Task: estimate the r2SCAN with independent particles and HSE06's gap, where absorption reaches 1 per μm result for double perovskite Sr2AlTaO6 [Fm-3m].
Answer: threshold energy hν for an absorption coefficient of 1 per micron 5.58 eV